Computed values

Task: estimate the DFT-PBEsol result for MgZrPdCd (F-43m).
Answer: lowest optical-branch frequency at the BZ center (negative for an imaginary mode) 89.20 1/cm

Q: What does PET-OMAD-S (machine-learned potential) give for Nb2GaC MAX phase (P63/mmc) (-1% uniaxial strain along [0001])?
A: The total energy per atom referenced to zero strain is 0.866 meV/atom and the uniaxial tensile stress (negative in compression) is -1.898 GPa.